ordered Cd0.75Zn0.25S [R3m, no. 160], (11-20) face, thickness t = 6.0 Å
functional: HSE
computed band gap: 2.9 eV

ClI2InPb, Te at the I position in a sheet, with 25% tellurium
functional: HSE
computed gap between filled and empty levels: 0.000 eV

Fe8Hf3V [R3m, no. 160]
functional: r²SCAN
remark: doubtful
density of states within about 0.4 eV of the Fermi level: 0.654 states/eV per atom
spin polarisation near the Fermi level: -27.08 %
largest spin moment on one atom: 2.505 μB

CaO4Pt2 [P42/mmc, no. 131], neutral antisite Pt on the Ca sublattice, 28-site supercell
functional: r²SCAN
mean outward shift of the defect site's first shell of neighbours: -0.201 Å
largest shift of a host atom: 0.386 Å

ordered Hf0.5Zr0.5SeTe [Pm, no. 6]
functional: vdW-DF-cx
density of states within about 0.4 eV of the Fermi level: 0.206 states/eV per atom

Ti5Ge3 [P-31m], Sn substituting for Ge, 1 in 18
functional: DFT-LDA
remark: doubtful: it includes the strain energy of another functional's geometry
substitution energy: 1.2 eV

Ge9Si5 [Cm, no. 8], Sn at the Si position (site 2 of 5), 1-in-15 replacement
functional: r²SCAN
substitution energy: 0.3 eV

PuPt2Si2 [P4/nmm], (100) surface, 4.2 Å film
functional: GGA-PBEsol
remark: not the ground state; doubtful: differences from other cells or methods may come from unequal k-meshes, smearings or other settings
largest spin moment on one atom: 4.986 μB

Co6HfZn5, (010)-oriented film, thickness ≈ 12 Å, indexed as {110} in the underlying cubic cell, Hg substituted for the outermost Zn
functional: HSE
net moment: 0.8 μB per atom

Nb3VSe8 [Imm2]
functional: HSE12s
largest spin moment on one atom: 1.916 μB

Cu4Rh3 [I4/mmm, no. 139], Ag at the Rh position (next to 8 Cu and 4 Rh), with 16.7% silver
functional: GGA-PBEsol
density of states within about 0.4 eV of the Fermi level: 0.780 states/eV per atom

Al3CoSn2Zr3 [P31m, no. 157]
functional: r2SCAN+rVV10
density of states within about 0.4 eV of the Fermi level: 0.411 states/eV per atom
spin polarisation near the Fermi level: -3.28 %
largest spin moment on one atom: 1.081 μB